At the GFN1-xTB (tight binding) level, Mo2SSe3 (P3m1) (+4.5% shear, axes [1-100] and [11-20]) shows a directionally averaged hole effective mass (harmonic mean) of 1.267 mₑ, a strain energy E_s of 6.112 meV per atom and a shear stress of 2.217 GPa. At the LDA level, a free-standing 2D crystal of SnGeTe4 shows a DOS within ~0.2 eV of E_F of 0.659 states/eV per atom. At the GGA-PBEsol level, Mo3CrN4 (C2/m) ([0001] axis strained uniaxially by +1.5%) shows a longest Mo bond length in the first coordination shell of 2.166 angstrom and an average transverse strain of -0.436 %. According to PBE+D3(BJ), ZrS2 (zirconium disulphide) (P-3m1) has an isotropic shear modulus μ (Hill approximation) of 28.05 GPa, a Young's modulus E in the Hill approximation of 68.14 GPa, a stiffness matrix element C11 of 137.3 GPa, a stiffness matrix element C12 of 26.81 GPa and a stiffness matrix element C13 of 9.12 GPa. According to PBE+D3(BJ), LiTi3Se6 (P-3m1) has an E_f of -1.2 eV per atom. According to PBE+D3(BJ), Zr2Br5Cl3 (P1) ((010) in-plane biaxial strain of +1.2%) has a strain energy E_s of 0.648 meV per atom and an average of the two in-plane principal stresses (tension taken as positive) of 0.352 GPa. According to GFN1-xTB (tight binding), GeSi7 (Amm2) (under 6 GPa pressure) has a calculated minimum vertical band gap of 0.320 eV. At the GGA-PBE level, KNaTa2O6 (P4/mmm) ((110) in-plane biaxial strain of +2.4%) shows a cell parameter a of 4.021 angstrom, a unit-cell parameter c of 8.198 angstrom, a crystal density of 6.519 g/cm3, a mean NN distance of 2.174 angstrom, a shortest center-to-vertex distance in the O coordination polyhedron of 2.011 angstrom and a longest O bond length in the first coordination shell of 2.072 angstrom. At the GGA-PBEsol level, Li4SrSe2I2 (P4/mmm) shows a calculated minimum vertical band gap of 2.004 eV. At the GGA-PBE level, SmFe2S4 (Cccm) shows a cell volume per atom of 20 Å³/atom. According to MACE-MPA-0 (machine-learned potential), VW (Cmmm) ((001) in-plane biaxial strain of -1%) has a strain energy E_s of 4.350 meV per atom and an average of the two in-plane principal stresses (tension taken as positive) of -4.748 GPa. According to GGA-PBE, Ga2AlAs3 (Imm2) ([010] axis strained uniaxially by +0.8%) (remark: doubtful) has a total (electronic + ionic) dielectric constant of 16. At the GGA-PBE level, Ba2RuNbO6 (P4/mmm) shows a total magnetic moment per atom of 0.1 Bohr magnetons per atom. At the GGA-PBEsol level, TaSiC2 (P3m1) (ordered, space group P3m1, 38% unlike pairs) shows an E_f of 0.1 eV per atom. According to SevenNet-l3i5 (machine-learned potential), Ga2NP (P3m1) ((0001) in-plane biaxial strain of -1.5%) has a cell volume per atom of 16 Å³/atom. At the GGA-PBE level, AlGaCO (R3m) (at 5 GPa) (remark: without LO-TO splitting) shows a highest-frequency Γ mode without LO–TO splitting of 717 cm-1. At the GGA-PBE level, WO3 (tungstia) (R-3c) shows a wavenumber of the lowest-lying optical phonon at the Brillouin zone centre (negative if imaginary) of -269.6 cm-1. At the LDA level, Sn2SSe (Amm2) shows an E_f of -0.5 eV per atom. According to r²SCAN, InGa3AlP5 (R3m) ((0001) in-plane biaxial strain of +2.25%) has a directionally averaged hole effective mass (harmonic mean) of 0.270 mₑ, a strain energy E_s of 12.01 meV per atom and an average of the two in-plane principal stresses (tension taken as positive) of 3.857 GPa. At the GGA-PBE level, CdMg4S4Te (R3m) ((0001) plane strained biaxially by +2%, remaining dimensions unchanged) shows a strain energy E_s of 6.708 meV per atom and an average of the two in-plane principal stresses (tension taken as positive) of 2.120 GPa. According to LAK, KGeAsCl2 (P-6m2) (under 4.5 GPa pressure) has a DOS within ~0.2 eV of E_F of 0.781 states/eV per atom. According to r²SCAN, SrSi6N8 (Imm2) ([001] axis strained uniaxially by -4.5%) has a stress along the uniaxial loading direction (positive for tension) of -16.22 GPa. At the GGA-PBEsol level, GeSi2O6 (C222) ((001) in-plane biaxial strain of +2.4%) shows a longest Si bond length in the first coordination shell of 1.625 angstrom and a lattice strain Δd/d_0 of the (001) planes of -3.081 %. At the GGA-PBEsol level, MgAlSe2I (P2/m) shows a shortest center-to-vertex distance in the Al coordination polyhedron of 2.473 angstrom and a longest Al bond length in the first coordination shell of 2.473 angstrom.